DFT results

- Rh2Pd (space group P-3m1), (0001) surface, 19.8 Å film: r²SCAN+SOC work function 5.29 eV
- CoRu2Sc3 (101) (space group P4/mmm, tetragonal), film thickness 11.9 Å: PBEsol work function 3.55 eV
- Sr2RuGa3 (space group P63/mmc), (10-10) surface, 9.9 Å film: r2SCAN work function 2.23 eV
- NbZr3C2N2 (11-20) (space group P-6m2, hexagonal), film thickness 4.8 Å: r2SCAN work function 3.47 eV